Computed values

ωB97M-V/C-PCM//B3LYP-D4 gives the Si etch reaction in which OH⁻(aq) accompanied by N(CH$_3$)$_4$⁺(aq) cleaves the Si-Si bond of the model cluster SiH$_2$(SiH$_3$)-SiH$_3$ (3 more waters included explicitly, 1 mol dm⁻³ etchant with its components already associated, proceeds associatively) (remark: this method missed its lab check) a Gibbs free energy barrier at 25 °C (largest rise from the reactants or any preceding minimum) of 40.2 kJ/mol and a log10 of the Eyring rate constant per bond (s⁻¹) at 25 °C and 1 M preassociated etchant of 5.8.

ωB97M-V/C-PCM//B3LYP-D4 predicts that the aqueous cleavage of the Hf-O bond of Hf(OH)3-OAl(OH)2(H2O) (a cluster model of doped or mixed HfO2) by HF (explicit solvation by 3 further H2O, 1 mol dm⁻³ etchant, mechanism in which the metal first coordinates the new ligand) (remark: this method missed its lab check; the metal has fewer neighbors than in many solids, so may react far more easily than its film; the metal may hold too few waters; ωB97M-V's barriers on metals are below measured ones; forms with a further bridge, which can be much lower, were left out) has a Gibbs free energy barrier at 25 °C (largest rise from the reactants or any preceding minimum) of 60.9 kJ/mol and a base-10 logarithm of the per-bond Eyring rate in s⁻¹ at 25 °C and an etchant concentration of 1 mol L⁻¹ of 2.1.

LC-ωPBE-D3(BJ)/SMD//B3LYP-D4 predicts that the aqueous cleavage of the Sn-O bond of Sn(OH)3-OGa(OH)2(H2O) (a cluster model of an oxide of In, Ga, Zn or Sn, such as IGZO or ITO) by oxalic acid (3 further explicit waters, etchant at 1 mol/L, a path on which the metal first binds the new group) (remark: this method missed its lab check; the metal has fewer neighbors than in many solids, so may react far more easily than its film; the metal may hold too few waters; ωB97M-V's barriers on metals are below measured ones; forms with a further bridge, which can be much lower, were left out) has a Gibbs free energy barrier at 25 °C (largest rise from the reactants or any preceding minimum) of 49.0 kJ/mol and a base-10 logarithm of the per-bond Eyring rate in s⁻¹ at 25 °C and an etchant concentration of 1 mol L⁻¹ of 4.2.

r²SCAN-D4/SMD//B3LYP-D4 gives the aqueous cleavage of the Si-O bond of Si(OH)2F-OSiH3 (a cluster model of SiO2) by NH2OH (by its O) (3 further explicit waters, etchant at 1 mol/L, an alternative to the lowest path found, associative path) (remark: this method missed its lab check) a Gibbs free energy barrier at 25 °C (largest rise from the reactants or any preceding minimum) of 73.4 kJ/mol.

LC-ωPBE-D3(BJ)/SMD//B3LYP-D4 predicts that aqueous Si–N bond cleavage in Si(NHSiH$_3$)(OH)$_2$-NHSiH$_3$ (Si3N4 cluster model) by H2O with the assistance of H$_3$PO$_4$ (3 extra explicit H2O, [etchant] = 1 M, associative pathway) (remark: this method missed its lab check; ωB97M-V's Si-N barriers are far below those from measured etch rates) has a Gibbs energy of activation at 25 °C taken as the largest increase from the reactants or any preceding minimum on or off the reaction path of 58.3 kJ/mol and a base-10 logarithm of the per-bond Eyring rate in s⁻¹ at 25 °C and an etchant concentration of 1 mol L⁻¹ of 2.6.

LC-ωPBE-D3(BJ)/SMD//B3LYP-D4 gives HF-induced splitting of Si(OH)$_2$F-OSiH$_3$ (SiO$_2$ model cluster) at its Si–O bond with H$_3$O⁺ as co-reactant under aqueous conditions (3 more waters included explicitly, 1 mol dm⁻³ etchant with its components already associated, proceeds associatively) (remark: this method missed its lab check) a Gibbs free energy barrier at 25 °C (largest rise from the reactants or any preceding minimum) of 59.1 kJ/mol and a log10 of the Eyring rate constant per bond (s⁻¹) at 25 °C and 1 M preassociated etchant of 2.4.

ωB97M-V/C-PCM//B3LYP-D4 predicts that aqueous-phase Si–N bond breaking by HF in silicon nitride modeled by the Si(NH$_2$)(OH)$_2$-NHSiH$_3$ cluster (3 extra explicit H2O, [etchant] = 1 M, associative pathway) (remark: this method missed its lab check; probably overstates the barrier, as another protonated group would leave first; ωB97M-V's Si-N barriers are far below those from measured etch rates) has a Gibbs free energy barrier at 25 °C (largest rise from the reactants or any preceding minimum) of 60.8 kJ/mol and a base-10 logarithm of the per-bond Eyring rate in s⁻¹ at 25 °C and an etchant concentration of 1 mol L⁻¹ of 2.1.

LC-ωPBE-D3(BJ)/SMD//B3LYP-D4 predicts that Si–Si oxidation by HO$_2$⁻(aq) in silicon modeled as the Si(OH)$_3$-SiH$_3$ cluster (multistep oxidation in 1 M etchant with 6 extra explicit solvent waters) (remark: this method missed its lab check) has a Gibbs free energy barrier at 25 °C (largest rise from the reactants or any preceding minimum) of 62.1 kJ/mol and a base-10 logarithm of the per-bond Eyring rate in s⁻¹ at 25 °C and an etchant concentration of 1 mol L⁻¹ of 1.9.

ωB97M-V/C-PCM//B3LYP-D4 predicts that the aqueous cleavage of the Si-N bond of Si(NH2)3-NHSi(NH2)3 (a cluster model of silicon nitride) by HF (3 further explicit waters, etchant at 1 mol/L, an alternative to the lowest path found, associative path) (remark: this method missed its lab check; ωB97M-V's Si-N barriers are far below those from measured etch rates) has a Gibbs free energy barrier at 25 °C (largest rise from the reactants or any preceding minimum) of 63.7 kJ/mol.

DLPNO-CCSD(T)/CBS//B3LYP-D4 plus ωB97M-V/SMD solvation predicts that the aqueous Si(OSiH$_3$)(OH)$_2$-OSiH$_3$ + F⁻ reaction (Si–O cleavage, SiO$_2$ cluster model) (3 extra explicit H2O, [etchant] = 1 M, associative pathway) (remark: this method missed its lab check) has a Gibbs free energy barrier at 25 °C (largest rise from the reactants or any preceding minimum) of 72.0 kJ/mol and a base-10 logarithm of the per-bond Eyring rate in s⁻¹ at 25 °C and an etchant concentration of 1 mol L⁻¹ of 0.2.

ωB97M-V/C-PCM//B3LYP-D4 gives the aqueous reaction of water with the SiO$_2$ model cluster Si(OH)F$_2$-OSi(OH)$_3$ that breaks the Si–O bond (3 additional explicit water molecules, pure water, associative mechanism) (remark: this method missed its lab check) a Gibbs free energy barrier at 25 °C (largest rise from the reactants or any preceding minimum) of 42.8 kJ/mol and a common logarithm of the transition-state theory (TST) rate per bond per second in pure water at 25 °C of 5.3.

DLPNO-CCSD(T)/CBS//B3LYP-D4 plus ωB97M-V/SMD solvation predicts that the cleavage of the Si–O bond in the borosilicate glass model cluster Si(OH)$_3$-OB(OH)$_2$ by aqueous HF (3 extra explicit H2O, [etchant] = 1 M, associative pathway) (remark: this method missed its lab check) has a Gibbs free energy barrier at 25 °C (largest rise from the reactants or any preceding minimum) of 74.4 kJ/mol and a base-10 logarithm of the per-bond Eyring rate in s⁻¹ at 25 °C and an etchant concentration of 1 mol L⁻¹ of -0.2.

r²SCAN-D4/SMD//B3LYP-D4 predicts that Si–Si bond scission by OH⁻ in water for the silicon model cluster SiH$_2$(SiH$_3$)–SiH$_3$ (3 extra explicit H2O, [etchant] = 1 M, associative pathway) (remark: this method missed its lab check) has a Gibbs free energy barrier at 25 °C (largest rise from the reactants or any preceding minimum) of 56.4 kJ/mol and a base-10 logarithm of the per-bond Eyring rate in s⁻¹ at 25 °C and an etchant concentration of 1 mol L⁻¹ of 2.9.

r²SCAN-D4/SMD//B3LYP-D4 gives HF-induced splitting of Al(OH)F(H$_2$O)-OAl(OH)$_2$(H$_2$O) (Al$_2$O$_3$ model cluster) at its Al–O bond with H$_3$O⁺ as co-reactant under aqueous conditions (with 3 extra waters treated explicitly, 1 mol L⁻¹ preassembled etchant, metal first coordinates the incoming group) (remark: this method missed its lab check; the metal has fewer neighbors than in many solids, so may react far more easily than its film; the metal may hold too few waters; ωB97M-V's barriers on metals are below measured ones; forms with a further bridge, which can be much lower, were left out) a Gibbs free energy barrier at 25 °C (largest rise from the reactants or any preceding minimum) of 50.9 kJ/mol and a log10 of the Eyring rate constant per bond (s⁻¹) at 25 °C and 1 M preassociated etchant of 3.9.

PBE0-D3(BJ)/SMD//B3LYP-D4 gives the H$_3$O⁺-assisted cleavage of the Si–N bond of Si(NH$_2$)$_3$-N(SiH$_3$)$_2$ (a Si3N4 model cluster) by HF in water (associative mechanism, not the lowest pathway located, 3 additional explicit waters, preformed etchant complex at 1 mol/L) (remark: this method missed its lab check; ωB97M-V's Si-N barriers are far below those from measured etch rates) a Gibbs free energy barrier at 25 °C (largest rise from the reactants or any preceding minimum) of 80.9 kJ/mol.

PBE0-D3(BJ)/SMD//B3LYP-D4 gives the aqueous cleavage of the Si-Cl bond of Si(OSiH3)3-Cl (a cluster model of SiO2 with leftover Cl) by F⁻ (3 extra explicit H2O, [etchant] = 1 M, associative pathway) (remark: this method missed its lab check; rough, as its top isn't a saddle) a Gibbs free energy barrier at 25 °C (largest rise from the reactants or any preceding minimum) of 47.8 kJ/mol and a base-10 logarithm of the per-bond Eyring rate in s⁻¹ at 25 °C and an etchant concentration of 1 mol L⁻¹ of 4.4.